InAl3P4 [P-43m], Na substituting for Al (Na_Al), alloy with ordered site occupancies
functional: DD-RSH-CAM
zero-phonon line (ZPL) for electron capture at q = -1: 1.42 eV
relaxation energy E_rel (electron capture, initial charge -1): 0.31 eV
mean phonon energy E_ph for capture of an electron by the -1 charge state: 33 meV
lower bound on the HR factor for electron capture at charge -1: 9.3
classical energy barrier to non-radiative electron capture by the defect in charge state -1: 0.99 eV
free-to-bound emission peak (radiative electron capture, initial q = -1): 1.11 eV

normal spinel MgAl2O4, Ti substituting for Al (Ti_Al)
functional: DFT-HSE06
remark: this method missed its lab check on levels
ZPL (h⁺ capture at q = 0): 3.97 eV
reorganization energy for hole capture by the q = 0 defect: 1.20 eV
average phonon energy for hole capture in charge state 0: 81 meV
lower limit on the Huang–Rhys factor for hole capture by a center of charge 0: 14.7
crossing-point barrier for nonradiative multiphonon hole capture by the center in charge state 0: 1.62 eV
E_em (radiative h⁺ capture, initial charge 0): 2.78 eV

MgZn3Se4 [P-43m], O at an interstitial site (O_i), alloy with ordered site occupancies
functional: DD-RSH-CAM
remark: a lower state may be missing; this method missed its lab check on levels
zero-phonon line (ZPL) for electron capture at q = +1: 2.91 eV
relaxation energy E_rel (electron capture, initial charge +1): 0.66 eV
mean phonon energy E_ph for capture of an electron by the +1 charge state: 48 meV
classical energy barrier to non-radiative electron capture by the defect in charge state +1: 1.90 eV
free-to-bound emission peak (radiative electron capture, initial q = +1): 2.24 eV
photoluminescence linewidth at room temperature for recombination of a conduction-band electron with the defect in charge state +1: 0.49 eV

inverse spinel Zn2SnO4 [P4122], Ti at an interstitial site (Ti_i)
functional: DD-RSH-CAM
remark: a lower state may be missing; the guest may have taken a host atom's site; this method missed its lab check on levels
ZPL (h⁺ capture at q = +3): 3.06 eV
reorganization energy for hole capture by the q = +3 defect: 1.17 eV
average phonon energy for hole capture in charge state +3: 72 meV
lower limit on the Huang–Rhys factor for hole capture by a center of charge +3: 16.2
crossing-point barrier for nonradiative multiphonon hole capture by the center in charge state +3: 0.77 eV
E_em (radiative h⁺ capture, initial charge +3): 1.90 eV

tetragonal perovskite BaTiO3, Pd substituting for Ti (Pd_Ti)
functional: DFT-HSE06
remark: the perfect host is probably unstable at 0 K; a charge may not be stable
ZPL (h⁺ capture at q = -2): 1.71 eV
reorganization energy for hole capture by the q = -2 defect: 1.05 eV
average phonon energy for hole capture in charge state -2: 76 meV
lower limit on the Huang–Rhys factor for hole capture by a center of charge -2: 13.8
crossing-point barrier for nonradiative multiphonon hole capture by the center in charge state -2: 0.10 eV

bixbyite Sc2O3, Mo at an interstitial site (Mo_i)
functional: r²SCAN with HSE06 band edges
remark: a lower state may be missing
ZPL (h⁺ capture at q = +1): 2.87 eV
reorganization energy for hole capture by the q = +1 defect: 0.79 eV
average phonon energy for hole capture in charge state +1: 71 meV
lower limit on the Huang–Rhys factor for hole capture by a center of charge +1: 11.2
crossing-point barrier for nonradiative multiphonon hole capture by the center in charge state +1: 1.37 eV
PL FWHM (300 K, hole capture, initial charge +1): 0.59 eV

InAlP2 [P-4m2], Pb on Al's site
functional: r²SCAN with HSE06 band edges
remark: this method missed its lab check on levels
ZPL (h⁺ capture at q = 0): 1.38 eV
reorganization energy for hole capture by the q = 0 defect: 0.24 eV
average phonon energy for hole capture in charge state 0: 34 meV
lower limit on the Huang–Rhys factor for hole capture by a center of charge 0: 7.1
crossing-point barrier for nonradiative multiphonon hole capture by the center in charge state 0: 1.36 eV
PL FWHM (300 K, hole capture, initial charge 0): 0.28 eV